AlN (amorphous), one H2 molecule, at one cell's bottleneck, in a ring of 3 Al and 3 N atoms, centred 1.74 Å from the nearest atom of the undisturbed glass, closest contact H to N 1.70 Å; rev-vdW-DF2 on r2SCAN+rVV10 geometries (remark: not checked against measurements; a learned potential made the glass; for the intact gas, which may also react with the glass); Ea for permeation (highest transition state on the easiest route through the glass vs. the free gas): 4.35 eV; diffusion barrier (highest point on the lowest-barrier path through the glass, relative to the lowest-energy site): 3.69 eV
c-Si, arsenic-carbon pair (As_{Si}–Cᵢ), net spin 0 μB at charge +1 and 1 μB at charge 0, in a metastable form at charge 0; r2SCAN + one-dimensional multiphonon theory with HSE06 coupling (remark: from an extrapolated curve; such values missed their lab check badly, and real capture can be far faster); direct non-radiative multiphonon capture cross-section for holes at 300 K, defect initially in charge state 0: 4.9e-18 cm²
gas-phase reaction CH3CH2OH + cyclo[CH2SiH2CH2SiH2] → CH3CH2OSiH2CH2SiH2CH3, second reactant: a molecular model of a carbosilane ring of two Si; surface modeled: a low-k organosilicate; ωB97X-D3(BJ); singlet TS entropy relative to isolated reactants (T = 298 K, p = 1 bar): -163.5 J/(mol K); ZPE(TS) − ΣZPE(isolated reactants) for the singlet path: -2.7 kJ mol⁻¹
amorphous Si3N4 with 4.3 NH2 and 4.3 NH per nm², reaction [C2H3O2]* + Mo(cht)(CO)3 → [C2H3O2]Mo(cht)(CO)2* + CO (Mo(cht)(CO)3 = tricarbonyl(cycloheptatriene)molybdenum) at a full inhibitor layer of acetic acid (bound by AcOH + NH2* → C2H3O2* + NH3; 4.3 per nm²), 1.16 nm² cell, gas at 10 Pa; transition-state theory on ωB97M-V//r2SCAN+rVV10 (remark: not checked against measurements; its edge-sharing tetrahedra may be unusually reactive; one patch of a glass that a learned potential made; the slab has a lower form; with estimated vibrations); Arrhenius activation energy for desorption of the gaseous product at 250 °C: 0.18 eV; lg(k_des/s⁻¹) for gaseous product desorption, T = 250 °C: 12.9
beta-Ga₂O₃ (C2/m), substitutional fluorine on the oxygen site (FO), threefold (two octahedral Ga neighbors) O site, charge +1, no free-carrier scattering, 1e20 defects/cm³; HSE06 (partly with r2SCAN force constants) + T-matrix and Boltzmann transport (remark: the same calculation in r2SCAN missed its lab check on dopants that give free carriers; the defect's scattering is probably a little low; the longest shear waves are probably too slow); average inverse relaxation time for phonon-defect scattering at 1 THz (force-constant change ΔK only): 0.088 ns⁻¹
fully strained (unrelaxed in-plane) epitaxial Fe layer on Nb(110), 3 monolayers; r2SCAN+rVV10; Φ: 4.12 eV; nearest-neighbour distance between first-layer atoms and substrate Nb atoms: 2.61 Å; Bader partial charge per atom in the first layer: -0.22 e; abs(μ_spin) per atom (Hirshfeld, top layer): 3.16 Bohr magnetons; d-band centre of the outermost atomic layer, referenced to the Fermi energy: -1.20 eV
BN (F-43m), substitutional oxygen on the nitrogen site (ON), charge 0, spin 1/2, about Td symmetry, nucleus: N with 4 B at 1.56 to 1.57 Å, 4.6 Å from the atom with the most spin, mean of 8 alike; r2SCAN on HSE06 geometries (remark: this charge is never the stable one; may not be the lowest state of this charge; not fully relaxed; the cell is far too small for this state); CQ(¹⁴N): 0.02 MHz; site spin magnetisation (Voronoi-cell integration): 0.003 electrons
polar orthorhombic Hf₀.₅Zr₀.₅O₂ (space group 29) with cation-site Be at 9.38% and compensating O vacancies on 4.69% of the O sublattice, stress-free, one quasi-random Zr15Hf14Be3O61 cell, single domain, axis 1 the long one and 3 along the polarization as counted from fluorite; r2SCAN meta-GGA (remark: not checked against measurements); second-order elastic constant C44: 72 GPa; second-order elastic constant C55: 73 GPa; second-order elastic constant C66: 91 GPa
half-Heusler PtMgSb, (110) top surface, current in that plane and perpendicular to [1-10], single crystal with fully diffuse surfaces; r2SCAN + a Boltzmann size-effect model (remark: not checked against measurements; its bulk resistivity comes from a calculation that missed its lab check); ρ_film (5 nm, 295 K): 20.5 μΩ-cm; ρ_film (10 nm, 295 K): 16.4 μΩ-cm; ρ_film (20 nm, 295 K): 14.1 μΩ-cm
wurtzite GaN (P6₃mc), vacancy-hydrogen pair (V_{Ga}–Hᵢ), charge 0, spin 1, about Cs symmetry, nucleus: Ga with 4 N at 1.93 to 1.94 Å, 1.94 Å from the atom with the most spin, mean of 2 alike; HSE06 hybrid DFT (remark: the isotropic part lacks core polarization); Fermi contact term for ⁶⁹Ga: -48.0 MHz; dipolar hyperfine coupling T(⁶⁹Ga) (A∥ = A_iso + 2T): 1.86 MHz
WF₅(SH)⁺ → WF₅⁺ + SH (gas phase); ωB97M-V//ωB97X-D3(BJ) (remark: not checked against measurements); dissociation energy (T = 0 K): 1.38 eV
wet-etch step in which H₃PO₄ in water breaks the Si-O bond of the SiO₂ cluster model Si(OH)F₂-OSiH₃, 3 further explicit waters, etchant at 1 mol/L, associative path; ωB97M-V/C-PCM//B3LYP-D4 (remark: this method missed its lab check; the change with temperature is unreliable); log10 k (Eyring, per bond, k in s⁻¹, 80 °C, 1 M etchant): 3.1; log10 k (Eyring, per bond, k in s⁻¹, 160 °C, 1 M etchant): 3.0